Calculated properties

Q: What does r2SCAN, of the electrons alone, at long wavelengths give for monoclinic Bi₄Re₂O₁₃ [P2₁]?
A: The index of refraction is 2.100 and the birefringence Δn is 0.067.

Task: estimate the r2SCAN, of the electrons alone, at long wavelengths result for Ca7Mg5Te4O24 [R3].
Answer: index of refraction 1.848 and birefringence Δn 0.017

Q: What does r2SCAN, of the electrons alone, at long wavelengths give for scheelite-type NaTcO₄?
A: The index of refraction is 1.747 and the birefringence Δn is 0.070.

Task: estimate the r2SCAN, of the electrons alone, at long wavelengths result for orthorhombic V₂O₅ [Pmc2₁].
Answer: index of refraction 2.254 and birefringence Δn 0.458
Measurements on V2O5 (Pmmn) find a refractive index of 2.42.

Task: estimate the r2SCAN, of the electrons alone, at long wavelengths result for Na3MoO4Cl [P-43m].
Answer: index of refraction 1.603 and birefringence Δn 0.000

Q: What does r2SCAN, of the electrons alone, at long wavelengths give for monazite-type BiPO4 [P21/c]?
A: The index of refraction is 2.043 and the birefringence Δn is 0.060.

Task: estimate the r2SCAN, of the electrons alone, at long wavelengths result for rhombohedral CaTiO₃ [R3c].
Answer: index of refraction 2.287 and birefringence Δn 0.088
When CaTiO3 (perovskite, Pnma) is measured, the refractive index is 2.38 (at 589 nm, single value). When CaTiO3 (perovskite, orthorhombic, Pnma) is measured, the size of the birefringence is 0.002 (single crystal, at 589 nm).

Task: estimate the PBEsol, of the electrons alone, at long wavelengths result for tetragonal ordered Hf₀.₅Zr₀.₅O₂ [P4̄m2].
Answer: index of refraction 2.320 and birefringence Δn 0.121

Q: What does r2SCAN, of the electrons alone give for tetragonal Li₂TlLuO₄ [I4̄m2]?
A: The index of refraction is 2.232 and the birefringence Δn is 0.106.

Task: estimate the r2SCAN, of the electrons alone, at long wavelengths result for monoclinic PbSn(AsO₄)₂ [C2/m].
Answer: index of refraction 1.890 and birefringence Δn 0.070

Q: What does r2SCAN, of the electrons alone, at long wavelengths give for tetragonal RbBiF₆ [P4₂/m]?
A: The index of refraction is 1.435 and the birefringence Δn is 0.000.

Q: What does r2SCAN, of the electrons alone, at long wavelengths give for monoclinic SrCaIBr₃ [P2₁]?
A: The index of refraction is 1.840 and the birefringence Δn is 0.021.